Calculated properties

ωB97X-D3(BJ) predicts that gaseous GeH2FCl⁺ (doublet, cation of: chlorofluorogermane) has an angle H-Ge-H of 128 deg.